Relaxed structures from a DFT study of interstitial Ti at the 90° Shockley partial in Si (Fd-3m)

They can include metastable forms and reference structures, such as a clean host or a free molecule. Learned potentials proposed many of the starting structures, and made any amorphous part.

The defect in the dipole's cell (Si576Ti, charge -2), relaxed in r2SCAN:
577
Lattice="18.8433 -18.9121 -0.0004 21.0148 18.9121 -0.0003 0 0 15.3992" pbc="T T T"
Si 16.554 -15.355 0.048
Si 16.454 -12.996 0.023
Si 23.085 -12.987 0.041
Si 18.667 -12.206 0.027
Si 25.256 -12.147 0.043
Si 11.923 -9.869 0.015
Si 25.226 -9.812 0.003
Si 7.475 -6.667 0.037
Si 9.704 -5.795 0.037
Si 35.358 2.752 0.042
Si 30.711 3.332 0.004
Si 30.708 5.757 0.01
Si 32.937 6.641 0.018
Si 26.252 9.053 0.003
Si 28.494 9.845 0.019
Si 15.167 12.178 0
Si 21.756 12.209 0.018
Si 17.345 13.002 0.01
Si 23.972 12.997 0.033
Si 17.26 15.352 0.036
Si 19.437 16.161 0.049
Si 21.013 -16.151 0.076
Si 9.696 -3.377 0.06
Si 5.075 -2.75 0.088
Si 37.98 -0.391 0.095
Si 2.499 0.404 0.149
Si 35.732 0.402 0.093
Si 8.646 2.902 0.127
Si 4.344 3.572 0.089
Si 23.879 15.357 0.063
Si 4.751 -0.393 0.234
Si 9.094 0.623 0.521
Si 11.357 0.632 1.432
Si 15.73 -0.397 1.714
Si 13.144 -3.479 1.828
Si 15.441 -2.744 1.835
Si 28.785 -0.481 1.829
Si 22.349 -0.384 1.838
Si 17.986 0.393 1.793
Si 24.585 0.414 1.838
Si 18.275 2.743 1.838
Si 11.772 2.915 1.791
Si 13.985 3.603 1.816
Si 13.071 -13.052 1.946
Si 15.301 -12.232 1.942
Si 15.281 -9.858 1.918
Si 21.937 -9.85 1.926
Si 28.517 -9.784 1.885
Si 17.512 -9.067 1.916
Si 10.809 -9.04 1.942
Si 24.13 -9.042 1.925
Si 30.728 -6.772 1.891
Si 17.546 -6.702 1.884
Si 24.138 -6.703 1.899
Si 10.824 -6.633 1.95
Si 32.902 -5.959 1.919
Si 13.079 -5.862 1.877
Si 19.777 -5.908 1.888
Si 26.342 -5.943 1.888
Si 26.341 -3.614 1.881
Si 32.894 -3.633 1.949
Si 19.883 -3.549 1.86
Si 28.512 -2.857 1.879
Si 22.114 -2.738 1.869
Ti 30.844 -1.806 1.949
Si 31.922 2.585 1.945
Si 24.945 2.753 1.877
Si 20.511 3.548 1.861
Si 27.248 3.489 1.887
Si 14.049 5.944 1.855
Si 20.626 5.908 1.883
Si 27.323 5.861 1.909
Si 29.592 6.603 1.934
Si 16.256 6.707 1.871
Si 22.86 6.699 1.898
Si 9.685 6.811 1.872
Si 29.608 9.011 1.942
Si 16.279 9.051 1.897
Si 22.897 9.061 1.919
Si 11.901 9.824 1.884
Si 25.13 9.844 1.931
Si 18.477 9.855 1.909
Si 18.443 12.208 1.932
Si 20.643 13.002 1.945
Si 17.696 -16.147 1.979
Si 19.892 -15.353 1.992
Si 19.783 -12.998 1.957
Si 21.979 -12.202 1.96
Si 6.321 -5.893 1.967
Si 6.251 -3.519 2.002
Si 8.47 -2.651 2.019
Si 35.018 -2.737 1.959
Si 34.612 -0.4 1.993
Si 32.295 0.237 1.991
Si 39.037 0.407 2.025
Si 5.443 2.771 2.024
Si 34.149 3.48 1.958
Si 7.568 3.668 2.039
Si 7.508 6.001 1.973
Si 25.108 12.214 1.954
Si 20.548 15.357 1.972
Si 22.744 16.151 1.992
Si 1.427 -0.399 2.061
Si 5.819 0.423 2.184
Si 8.094 -0.311 2.378
Si 12.369 -0.304 3.429
Si 14.658 0.407 3.612
Si 12.023 -2.648 3.744
Si 19.053 -0.402 3.732
Si 14.989 2.752 3.734
Si 10.771 3.766 3.741
Si 18.629 -9.849 3.845
Si 14.158 -9.062 3.839
Si 20.843 -9.053 3.846
Si 27.421 -9.033 3.815
Si 14.19 -6.679 3.806
Si 20.87 -6.696 3.818
Si 27.419 -6.712 3.815
Si 29.636 -6.011 3.798
Si 16.442 -5.909 3.804
Si 23.08 -5.889 3.823
Si 29.62 -3.696 3.81
Si 16.542 -3.544 3.768
Si 23.173 -3.534 3.803
Si 18.8 -2.755 3.782
Si 25.385 -2.735 3.817
Si 25.601 -0.381 3.779
Si 27.825 0.342 3.782
Si 21.298 0.408 3.769
Si 28.338 2.666 3.823
Si 21.594 2.759 3.789
Si 17.212 3.539 3.764
Si 23.855 3.548 3.806
Si 17.319 5.896 3.794
Si 23.963 5.91 3.824
Si 10.777 6.073 3.785
Si 19.535 6.698 3.81
Si 26.219 6.676 3.838
Si 12.995 6.753 3.786
Si 12.998 9.075 3.808
Si 19.57 9.057 3.832
Si 15.197 9.848 3.821
Si 21.786 9.849 3.846
Si 15.163 12.185 3.842
Si 21.014 -16.151 3.923
Si 16.546 -15.36 3.895
Si 16.449 -13.001 3.871
Si 23.085 -12.988 3.891
Si 18.663 -12.209 3.875
Si 25.256 -12.149 3.892
Si 11.921 -9.871 3.864
Si 25.224 -9.815 3.854
Si 7.476 -6.667 3.887
Si 9.704 -5.796 3.886
Si 9.697 -3.378 3.91
Si 5.076 -2.751 3.937
Si 37.948 -0.394 3.935
Si 35.68 0.393 3.926
Si 35.347 2.747 3.889
Si 30.702 3.326 3.87
Si 4.344 3.571 3.937
Si 30.704 5.754 3.864
Si 32.933 6.638 3.869
Si 26.252 9.053 3.856
Si 28.495 9.844 3.869
Si 21.757 12.209 3.868
Si 17.342 13.006 3.856
Si 23.973 12.996 3.882
Si 17.257 15.358 3.881
Si 23.881 15.356 3.912
Si 19.434 16.162 3.897
Si 31.824 -2.923 3.987
Si 2.503 0.404 3.992
Si 8.647 2.903 3.977
Si 4.754 -0.393 4.08
Si 31.118 -0.604 4.195
Si 9.094 0.623 4.372
Si 11.356 0.632 5.281
Si 29.017 -0.55 5.563
Si 15.729 -0.396 5.566
Si 17.987 0.393 5.648
Si 11.772 2.916 5.641
Si 28.517 -9.783 5.736
Si 30.723 -6.755 5.735
Si 17.549 -6.699 5.735
Si 24.156 -6.69 5.749
Si 13.079 -5.861 5.727
Si 19.779 -5.905 5.74
Si 26.358 -5.913 5.738
Si 26.432 -3.579 5.728
Si 13.143 -3.479 5.678
Si 19.885 -3.547 5.715
Si 28.637 -2.847 5.725
Si 15.44 -2.744 5.686
Si 22.116 -2.737 5.729
Si 22.355 -0.384 5.707
Si 24.595 0.408 5.723
Si 18.276 2.743 5.689
Si 24.951 2.75 5.734
Si 20.511 3.548 5.714
Si 13.985 3.604 5.666
Si 14.048 5.944 5.706
Si 20.626 5.908 5.734
Si 16.255 6.709 5.719
Si 9.685 6.811 5.722
Si 16.278 9.053 5.743
Si 11.898 9.836 5.729
Si 17.698 -16.146 5.823
Si 19.894 -15.351 5.838
Si 13.082 -13.038 5.796
Si 19.786 -12.995 5.805
Si 15.309 -12.223 5.791
Si 21.982 -12.198 5.809
Si 15.286 -9.851 5.767
Si 21.942 -9.844 5.775
Si 17.517 -9.062 5.766
Si 10.81 -9.039 5.792
Si 24.136 -9.032 5.775
Si 10.824 -6.633 5.799
Si 32.918 -5.987 5.781
Si 6.322 -5.893 5.817
Si 35.024 -2.748 5.814
Si 31.943 2.624 5.811
Si 27.253 3.491 5.755
Si 34.165 3.501 5.809
Si 27.325 5.864 5.767
Si 7.508 6.001 5.824
Si 29.593 6.606 5.788
Si 22.86 6.699 5.751
Si 29.607 9.014 5.793
Si 22.897 9.061 5.769
Si 25.13 9.845 5.783
Si 18.476 9.856 5.757
Si 18.441 12.21 5.779
Si 25.108 12.215 5.805
Si 20.642 13.003 5.793
Si 20.547 15.358 5.819
Si 22.743 16.151 5.839
Si 32.907 -3.662 5.872
Si 6.252 -3.519 5.851
Si 8.47 -2.651 5.869
Si 1.43 -0.399 5.898
Si 34.633 -0.403 5.874
Si 39.042 0.408 5.852
Si 5.442 2.771 5.873
Si 7.568 3.668 5.889
Si 32.334 0.265 5.974
Si 5.817 0.423 6.032
Si 8.092 -0.311 6.228
Si 12.365 -0.304 7.278
Si 14.654 0.408 7.462
Si 16.543 -3.542 7.619
Si 18.801 -2.753 7.635
Si 12.02 -2.649 7.593
Si 19.057 -0.4 7.588
Si 25.734 -0.381 7.608
Si 28.031 0.298 7.57
Si 21.303 0.408 7.631
Si 14.988 2.753 7.585
Si 21.596 2.759 7.641
Si 17.211 3.54 7.612
Si 10.77 3.766 7.591
Si 17.319 5.896 7.641
Si 10.776 6.072 7.635
Si 12.993 6.757 7.635
Si 16.56 -15.351 7.742
Si 16.458 -12.992 7.72
Si 23.084 -12.988 7.74
Si 18.671 -12.202 7.724
Si 25.255 -12.149 7.742
Si 11.926 -9.863 7.715
Si 18.637 -9.842 7.695
Si 25.224 -9.814 7.704
Si 14.163 -9.056 7.689
Si 20.85 -9.046 7.696
Si 27.419 -9.032 7.665
Si 7.475 -6.666 7.737
Si 14.192 -6.675 7.657
Si 20.881 -6.688 7.668
Si 27.421 -6.711 7.664
Si 29.636 -6.019 7.661
Si 16.444 -5.906 7.655
Si 23.094 -5.879 7.671
Si 9.704 -5.795 7.736
Si 29.649 -3.714 7.651
Si 23.204 -3.523 7.651
Si 25.425 -2.727 7.651
Si 28.383 2.649 7.664
Si 35.366 2.756 7.736
Si 30.728 3.355 7.725
Si 23.859 3.546 7.661
Si 30.716 5.771 7.718
Si 23.964 5.909 7.676
Si 32.945 6.649 7.72
Si 19.534 6.7 7.659
Si 26.22 6.675 7.693
Si 12.994 9.08 7.656
Si 19.569 9.058 7.68
Si 26.252 9.054 7.709
Si 15.199 9.835 7.674
Si 28.494 9.846 7.72
Si 21.786 9.851 7.694
Si 15.17 12.165 7.703
Si 21.756 12.21 7.716
Si 17.345 13.002 7.706
Si 23.972 12.998 7.731
Si 17.264 15.353 7.738
Si 19.44 16.162 7.746
Si 21.012 -16.151 7.771
Si 9.695 -3.377 7.76
Si 31.786 -2.856 7.76
Si 5.076 -2.75 7.785
Si 37.989 -0.388 7.775
Si 2.499 0.404 7.836
Si 35.747 0.406 7.767
Si 8.645 2.902 7.827
Si 4.343 3.571 7.786
Si 23.881 15.358 7.76
Si 4.752 -0.392 7.928
Si 31.329 -0.568 7.995
Si 9.091 0.623 8.223
Si 11.353 0.632 9.132
Si 29.175 -0.549 9.444
Si 15.725 -0.396 9.414
Si 13.142 -3.478 9.528
Si 15.439 -2.743 9.535
Si 22.409 -0.382 9.544
Si 17.979 0.396 9.495
Si 18.273 2.745 9.538
Si 11.771 2.915 9.491
Si 13.983 3.606 9.516
Si 13.098 -13.023 9.646
Si 15.321 -12.211 9.641
Si 15.294 -9.842 9.617
Si 21.95 -9.836 9.625
Si 28.518 -9.783 9.585
Si 17.524 -9.055 9.615
Si 10.811 -9.036 9.642
Si 24.144 -9.021 9.625
Si 30.729 -6.758 9.592
Si 17.556 -6.692 9.584
Si 24.17 -6.675 9.599
Si 10.823 -6.631 9.649
Si 32.92 -5.975 9.624
Si 13.078 -5.86 9.576
Si 19.788 -5.899 9.588
Si 26.375 -5.889 9.587
Si 19.898 -3.54 9.562
Si 26.462 -3.546 9.579
Si 28.683 -2.841 9.576
Si 22.135 -2.732 9.573
Si 24.677 0.396 9.554
Si 24.97 2.744 9.58
Si 27.274 3.468 9.596
Si 20.509 3.551 9.563
Si 27.335 5.849 9.612
Si 14.046 5.947 9.556
Si 20.624 5.91 9.583
Si 29.596 6.612 9.639
Si 16.257 6.701 9.569
Si 22.858 6.701 9.599
Si 9.684 6.812 9.572
Si 16.283 9.042 9.593
Si 29.608 9.018 9.644
Si 22.895 9.063 9.619
Si 11.899 9.835 9.584
Si 25.128 9.849 9.632
Si 18.478 9.853 9.607
Si 18.445 12.206 9.629
Si 20.644 13.002 9.643
Si 17.703 -16.141 9.674
Si 19.898 -15.347 9.689
Si 19.79 -12.99 9.655
Si 21.986 -12.192 9.659
Si 6.32 -5.891 9.667
Si 32.87 -3.649 9.657
Si 6.25 -3.518 9.701
Si 35.004 -2.757 9.657
Si 8.468 -2.651 9.719
Si 1.437 -0.397 9.749
Si 34.731 -0.398 9.706
Si 39.056 0.413 9.705
Si 31.982 2.644 9.655
Si 5.44 2.771 9.723
Si 34.19 3.52 9.657
Si 7.566 3.668 9.739
Si 7.507 6.001 9.674
Si 25.106 12.218 9.654
Si 20.553 15.358 9.668
Si 22.748 16.153 9.689
Si 32.492 0.315 9.784
Si 5.813 0.423 9.882
Si 8.089 -0.311 10.079
Si 12.364 -0.304 11.129
Si 14.652 0.408 11.311
Si 12.02 -2.648 11.444
Si 19.061 -0.399 11.424
Si 14.987 2.753 11.433
Si 10.77 3.766 11.441
Si 18.639 -9.84 11.545
Si 14.164 -9.054 11.538
Si 20.853 -9.043 11.546
Si 27.421 -9.027 11.514
Si 14.192 -6.673 11.506
Si 20.885 -6.685 11.517
Si 27.425 -6.705 11.511
Si 29.638 -6.005 11.515
Si 16.445 -5.904 11.503
Si 23.098 -5.874 11.521
Si 29.665 -3.697 11.52
Si 16.543 -3.541 11.466
Si 23.214 -3.518 11.5
Si 18.802 -2.752 11.478
Si 25.436 -2.715 11.501
Si 25.779 -0.371 11.477
Si 28.115 0.282 11.456
Si 21.309 0.408 11.452
Si 28.399 2.644 11.518
Si 21.598 2.759 11.485
Si 17.21 3.54 11.464
Si 23.862 3.544 11.5
Si 17.318 5.897 11.494
Si 23.965 5.907 11.521
Si 10.776 6.072 11.485
Si 19.533 6.7 11.51
Si 26.22 6.674 11.532
Si 12.992 6.758 11.487
Si 12.994 9.081 11.51
Si 19.569 9.058 11.532
Si 15.201 9.829 11.519
Si 21.785 9.852 11.545
Si 15.176 12.157 11.534
Si 21.012 -16.15 11.624
Si 16.565 -15.348 11.596
Si 16.462 -12.989 11.571
Si 23.085 -12.986 11.591
Si 18.674 -12.199 11.575
Si 25.255 -12.147 11.592
Si 11.928 -9.861 11.564
Si 25.226 -9.812 11.553
Si 7.474 -6.665 11.587
Si 9.703 -5.795 11.586
Si 9.694 -3.377 11.61
Si 31.805 -2.838 11.561
Si 5.076 -2.749 11.637
Si 31.352 -0.538 11.633
Si 38.013 -0.387 11.635
Si 35.782 0.41 11.624
Si 35.373 2.758 11.589
Si 30.737 3.357 11.562
Si 4.343 3.572 11.638
Si 30.721 5.772 11.564
Si 32.949 6.652 11.569
Si 26.252 9.053 11.553
Si 28.494 9.847 11.569
Si 21.756 12.211 11.567
Si 17.349 12.999 11.556
Si 23.971 12.999 11.582
Si 17.266 15.351 11.571
Si 23.88 15.358 11.613
Si 19.442 16.161 11.593
Si 2.497 0.405 11.692
Si 8.645 2.903 11.677
Si 4.749 -0.392 11.78
Si 9.09 0.623 12.073
Si 11.352 0.632 12.983
Si 15.728 -0.396 13.261
Si 17.985 0.395 13.338
Si 11.771 2.915 13.341
Si 28.518 -9.782 13.433
Si 17.553 -6.694 13.433
Si 24.165 -6.682 13.449
Si 30.724 -6.748 13.446
Si 13.079 -5.861 13.427
Si 19.783 -5.901 13.436
Si 26.368 -5.897 13.435
Si 32.919 -3.682 13.421
Si 26.454 -3.56 13.428
Si 13.143 -3.478 13.377
Si 19.891 -3.543 13.408
Si 28.665 -2.824 13.438
Si 15.44 -2.743 13.383
Si 22.123 -2.733 13.413
Si 29.176 -0.542 13.433
Si 22.376 -0.382 13.38
Si 24.626 0.403 13.371
Si 18.275 2.743 13.386
Si 24.96 2.747 13.425
Si 20.511 3.549 13.408
Si 27.263 3.481 13.428
Si 13.984 3.603 13.366
Si 14.047 5.943 13.405
Si 20.625 5.908 13.432
Si 16.255 6.706 13.422
Si 22.859 6.699 13.446
Si 9.685 6.812 13.422
Si 16.279 9.05 13.448
Si 11.897 9.842 13.438
Si 17.701 -16.143 13.53
Si 19.896 -15.349 13.542
Si 13.095 -13.025 13.496
Si 19.788 -12.992 13.507
Si 15.318 -12.213 13.491
Si 21.984 -12.194 13.51
Si 15.292 -9.844 13.467
Si 21.947 -9.84 13.476
Si 17.521 -9.057 13.465
Si 10.81 -9.038 13.492
Si 24.141 -9.026 13.474
Si 10.823 -6.632 13.499
Si 32.928 -6.002 13.46
Si 6.32 -5.892 13.517
Si 35.033 -2.757 13.503
Si 34.731 -0.402 13.543
Si 32.492 0.301 13.488
Si 31.975 2.639 13.49
Si 34.186 3.517 13.508
Si 27.328 5.857 13.453
Si 7.508 6.001 13.523
Si 29.594 6.609 13.483
Si 29.608 9.016 13.492
Si 22.896 9.062 13.467
Si 25.129 9.846 13.48
Si 18.477 9.855 13.459
Si 18.443 12.208 13.481
Si 25.107 12.216 13.504
Si 20.643 13.003 13.495
Si 20.547 15.358 13.52
Si 22.743 16.152 13.541
Si 6.251 -3.518 13.552
Si 8.469 -2.65 13.57
Si 1.437 -0.398 13.611
Si 39.053 0.411 13.575
Si 5.441 2.771 13.574
Si 7.567 3.668 13.589
Si 5.812 0.422 13.734
Si 8.089 -0.311 13.929
Si 12.368 -0.304 14.978
Si 31.168 -0.592 15.163
Si 27.895 0.324 15.236
Si 14.658 0.407 15.161
Si 16.542 -3.544 15.316
Si 23.183 -3.53 15.345
Si 31.848 -2.917 15.305
Si 18.8 -2.754 15.328
Si 25.397 -2.729 15.334
Si 12.021 -2.649 15.293
Si 19.054 -0.401 15.274
Si 25.649 -0.378 15.312
Si 21.299 0.408 15.301
Si 14.989 2.752 15.283
Si 21.594 2.759 15.334
Si 17.212 3.539 15.313
Si 23.855 3.547 15.347
Si 10.771 3.766 15.291
Si 17.32 5.896 15.344
Si 10.777 6.073 15.334
Si 12.995 6.754 15.334
Si 18.632 -9.846 15.395
Si 14.16 -9.06 15.388
Si 20.845 -9.05 15.395
Si 27.423 -9.028 15.363
Si 14.19 -6.678 15.356
Si 20.873 -6.693 15.366
Si 27.424 -6.704 15.359
Si 29.64 -5.999 15.382
Si 16.442 -5.908 15.353
Si 23.084 -5.886 15.367
Si 29.635 -3.68 15.369
Si 28.353 2.657 15.36
Si 23.964 5.909 15.37
Si 19.535 6.699 15.359
Si 26.219 6.674 15.381
Si 12.997 9.076 15.355
Si 19.57 9.057 15.382
Si 15.197 9.844 15.375
Si 21.786 9.85 15.395
